Task: estimate the optB86b-vdW result for Zr2Co2Li (No. 71) (-3% [010] uniaxial strain) (remark: doubtful: the average over energy may be far from the value at the Fermi level itself, and can even change the other way).
Answer: electronic DOS in a window of about ±0.2 eV centered on the Fermi energy 0.830 states/eV per atom

Q: What does PET-OMAD-S (machine-learned potential) give for PbCd4Se5 (No. 82) (remark: without LO-TO splitting)?
A: The maximum zone-center phonon frequency (no LO-TO splitting) is 185 1/cm.